Computed values

## ordered Hf0.5Zr0.5Si0.5Ge0.5O4 [I-4]
PBEsol results
remark: doubtful: it includes the strain energy of another functional's geometry
alloy formation enthalpy from the I-4 parent compounds HfZrGe2O8 and HfZrSi2O8: 5.386 meV/atom